DFT results

Compound, Symmetry, System, Functional, per-axis RMS thermal displacement of Ge atoms at 0 K from HSE06 [angstrom], per-axis RMS thermal displacement of Ge atoms at 298 K from HSE06 [angstrom]
germania, "Pa-3, no. 205", element: Ge, harmonic phonons in HSE06 (as a correction to r2SCAN's), 0.032, 0.05